- α-cristobalite SiO2(101) surface with 4.9 single silanol groups per nm², band of the O-H stretch of hydrogen-bonded OH bonded to Si (the lower in wavenumber of 2 such; one mode per cell) at the reacting site after the step O-H* + SiPh(OMe)3 → O-SiPh(OMe)2* + MeOH, cell area 1.6 nm²: r2SCAN+rVV10 (remark: such values missed their lab check in r2SCAN+rVV10; the product may have lower forms; rough for a hydrogen-bonded group) anharmonic frequency (Morse estimate) 3101 cm⁻¹